DFT results

According to PET-OMat-S (machine-learned potential), KLi2As (R-3m) has a single-crystal elastic constant C44 of 6.94 GPa and a Poisson's ratio from the Hill-averaged bulk and shear moduli of 0.194.